Simulation summary

We ran SG4 on the (101̄1) facet of rhombohedral PdPt₂Sb₂ [R3̄m] (thickness t = 10.3 Å) and found that its vacuum work function is 4.62 eV.

When monoclinic ZnSbTe₂Cl [C2/m] is calculated with PBEsol, the Hill shear modulus is 13.38 GPa, the isotropic Young's modulus in the Voigt–Reuss–Hill (VRH) scheme is 35.32 GPa, the highest zone-center phonon frequency of the computed cell is 189.7 cm-1, the Poisson's ratio (Hill) is 0.320, the longitudinal wave velocity of the polycrystalline aggregate is 2.957 km s⁻¹ and the speed of sound (shear waves, polycrystal) is 1.522 km s⁻¹.

We ran TM on a neutral V_In center (site 6 of 6) in trigonal In₃N₂P [P3m1] (36-atom cell, μi = μi(pure element)) (remark: doubtful: it includes the strain energy of another functional's geometry) and found that its E_f is 4.74 eV.

When monoclinic Hg₂Zn₃Se₂S₂Te [Pm] is calculated with PET-OMAD-S (machine-learned potential), the formation energy is -0.42 eV atom⁻¹.

We ran r²SCAN on MgPtNiAl [F-43m] and found that its calculated VBM–CBM gap is 0.00 eV.

We ran r²SCAN on rhombohedral thallium arsenic selenide (Tl₃AsSe₃) [R3m] and found that its formation energy is -0.38 eV atom⁻¹.

We ran PBEsol+SOC on a Mo_Ga center in delafossite copper gallium oxide [R3̄m] (25% Mo doping) and found that its calculated HOMO-LUMO energy gap ΔEHL is 0.064 eV.

When the (100) facet of tetragonal PtGaSi [P4/nmm] (thickness t = 10.3 Å) is calculated with rev-vdW-DF2 (remark: doubtful), the density of states within about 0.2 eV of the Fermi energy is 0.409 states/eV per atom.

We ran r²SCAN on monoclinic Cs₄AcY₃Te₈ [C2/m] and found that its formation energy is -1.69 eV atom⁻¹.

When a (10-10) film of La3In2Ge (about 9 Å thick (on the ordered crystal's own axes), with Ga for the outermost In) is calculated with MS-PBEl, the density of states within about 0.2 eV of the Fermi energy is 0.677 states/eV per atom.

When the (110) facet of tetragonal VPd₂Ag [P4/mmm] (thickness t = 3.9 Å) is calculated with HSE06, the vacuum work function is 4.48 eV.

We ran LDA on a neutral Ru-on-La antisite in SrLaRu2Ge2 [P4mm] (24-atom cell) and found that its density of states within about 0.4 eV of the Fermi energy is 0.783 states/eV per atom.

When the (100) surface of YBiSe [P4/nmm] (6.3 Å film) is calculated with PBEsol, the specific surface energy is 0.79 J m-2.

When a Ni_Au center (next to 11 Au, 1 Pt and 1 Sr) in triclinic SrPtAu₁₁ [P1̄] (substituted fraction x = 1/22) is calculated with PBEsol, the density of states within about 0.4 eV of the Fermi energy is 0.404 states/eV per atom.

We ran PET-OMAD-S (machine-learned potential) on Ta substituting for Ti (site 1 of 7) in Ti13Nb3 [Amm2] (1 in 26) (remark: doubtful: it relaxed to a cell whose proportions differ from the given one's by over 8%) and found that its energy of substitution is 0.15 eV.

We ran PBEsol on the (100) facet of orthorhombic Zn₂NBr [Pna2₁] (thickness t = 12.4 Å) and found that its nearest-neighbor distance averaged over all atoms is 2.015 Å, its film thickness (nucleus to nucleus) is 10.84 Å and its min. internuclear distance is 1.810 Å.